DFT results

We ran PBEsol on tetragonal Hg2SiTe4 (space group #121) and found that its mean electron mass is 0.08 m_e. When Sc2InAlN4 (space group P4mm) is calculated with mBJ, the mean electron mass is 0.41 m_e. When trigonal B2C8HgN8 (space group #164) is calculated with optPBE-vdW, the mean electron mass is 1.50 m_e. When trigonal AgAs2CdLa (space group #156) is calculated with optB88-vdW, the mean electron mass is 0.06 m_e. When rhombohedral C2MgO6Sr (space group #148) is calculated with PBEsol+D3(BJ), the mean electron mass is 1.30 m_e. We ran r²SCAN on tetragonal Br4I2Na2Te (space group #87) (remark: doubtful) and found that its mean electron mass is 0.25 m_e. When tetragonal NbO8ScSi2 (space group #119) is calculated with TM, the mean electron mass is 1.95 m_e. We ran AM05 on tetragonal Al2SeSi (space group #122) and found that its mean electron mass is 0.36 m_e. When Cd4HgS4Se (space group R3m) is calculated with PBEsol, the mean electron mass is 0.06 m_e. We ran r²SCAN+D3(BJ)-ATM on tetragonal GeIn2MgN4 (space group #121) and found that its mean electron mass is 0.14 m_e. We ran optB88-vdW on tetragonal ordered Sr0.5Ca0.5S3 (space group #81) and found that its mean electron mass is 0.60 m_e. When ScAsO3 (space group R3m) is calculated with LDA, the mean electron mass is 1.05 m_e. We ran r²SCAN+D3(BJ) on CsRbCdZrO4 (space group I-4) and found that its mean electron mass is 0.51 m_e. We ran PBEsol on monoclinic Al4GeO8 (space group #12) and found that its mean electron mass is 0.41 m_e. When trigonal Be2LiNaP2 (space group #164) is calculated with optB86b-vdW, the mean electron mass is 0.41 m_e. When Ba2AuN (space group R-3m) is calculated with r²SCAN, the mean electron mass is 0.26 m_e. When rhombohedral GaH12NSi3 (space group #160) is calculated with rVV10, the mean electron mass is 1.02 m_e. We ran WC on trigonal LaRb2S4Sc (space group #164) and found that its mean electron mass is 0.82 m_e. We ran r²SCAN on tetragonal K2O4Te (space group #139) and found that its mean electron mass is 0.65 m_e. When rhombohedral Be5CdHgS7 (space group #160) is calculated with PBEsol, the mean electron mass is 0.40 m_e. When orthorhombic Ag2HfRb2S4 (space group #21) is calculated with r²SCAN, the mean electron mass is 0.39 m_e. When KCuCdS2 (space group Cmme) is calculated with r²SCAN, the mean electron mass is 0.43 m_e. We ran vdW-DF3-opt1 on trigonal CInLaN2O2 (space group #156) and found that its mean electron mass is 0.74 m_e. We ran HSE06 on tetragonal Ga4Sb2SeSn (space group #121) and found that its mean electron mass is 0.04 m_e.